Simulation summary

- ML NbOF2 (structure type: NbOI2), in a form with the cell's two metals shifted opposite ways, on the polar form's lattice: DFT (LDA) (remark: not checked against measurements; rough, as the gap is nearly or fully closed; it has no polar well) energy relative to the polar form -0.13 meV per 8-atom cell
- rutile titanium dioxide [No. 136], iridium substitutional on titanium (Ir_{Ti}), net spin 1 μB at charge 0 and 0 μB at charge -1: HSE06 + one-dimensional multiphonon theory (remark: depends on the cell's size; the host also self-traps holes; other routes probably dominate; such values missed their lab check badly, and real capture can be far faster) direct multiphonon capture cross-section at 300 K (hole capture at charge -1) 5.8e-20 cm², direct multiphonon capture cross-section at 150 K (hole capture at charge -1) 2.3e-20 cm², direct multiphonon capture cross-section at 450 K (hole capture at charge -1) 1.9e-19 cm², direct multiphonon capture coefficient at 300 K (hole capture at charge -1) 4.2e-13 cm³/s, activation energy of the capture cross-section near 300 K (hole capture at charge -1) 0.06 eV
- (101) face of α-cristobalite (SiO2) bearing 4.9 single silanols (≡Si–OH) per square nanometre, reaction Zr-O-H* + Ti(OMe)4 → Zr-O-Ti(OMe)3* + MeOH (next cycle's ligand exchange; following O-H* + ZrCl4 → O-ZrCl3* + HCl and then O-ZrCl3* + H2O → O-ZrCl2(OH)* + HCl and then O-ZrCl2(OH)* + H2O → O-ZrCl(OH)2* + HCl and then O-ZrCl(OH)2* + H2O → O-Zr(OH)3* + HCl; the grafted Zr is bonded to one O and one OH of the surface), 1.63 nm² cell: r2SCAN+rVV10 zero-point correction to the activation barrier (from the adsorbed state) -0.12 eV, zero-point correction to the transition-state energy (relative to the separated reactants) -0.06 eV, zero-point correction to the adsorption energy before reaction 0.06 eV, zero-point correction to the reaction energy (from the separated reactants to the separated products) 0.00 eV
- 4H-silicon carbide, defect pair of a scandium substitutional on silicon and oxygen at an interstitial site (Sc_{Si}–O_{i}), 4H polytype, charge 0, spin 1/2, on the quasi-cubic site of Si, about Cs symmetry, nucleus: Si with 4 C at 1.84 to 1.93 Å, 4.8 Å from the atom with the most spin: DFT-HSE06 (remark: the isotropic part lacks core polarization) isotropic ²⁹Si hyperfine coupling a -7.73 MHz, axial ²⁹Si hyperfine coupling b (A∥ = a + 2b) -1.60 MHz